Simulation summary

Within r2SCAN+U+rVV10, Mn₂CdBr₆ (P-31m, trigonal) is found to have an E_exf per unit area of 12.4 meV Å⁻².
Within rev-vdW-DF2, TaSeS (R3m) is found to have an E_exf per unit area of 24.7 meV Å⁻².
alpha-zirconium nitride iodide was studied in r2SCAN+D4, where its E_exf per unit area equals 10.8 meV Å⁻².
zirconium tritelluride (ZrTe₃) (P2₁/m, monoclinic) was studied in r2SCAN+D4, where its E_exf per unit area equals 18.5 meV Å⁻².
KBi(IO3)4 (Cc) was studied in r2SCAN+rVV10, where its E_exf per unit area equals 56.2 meV Å⁻².
Zr₂GeTe₂ (R-3m, rhombohedral) was studied in r2SCAN+rVV10, where its E_exf per unit area equals 25.3 meV Å⁻².
Within vdW-DF-cx, Ge5Te4I2 (Cm) is found to have an E_exf per unit area of 16.1 meV Å⁻².
Within r2SCAN+D4, MoW₂S₆ (Cm, monoclinic) is found to have an E_exf per unit area of 20.1 meV Å⁻².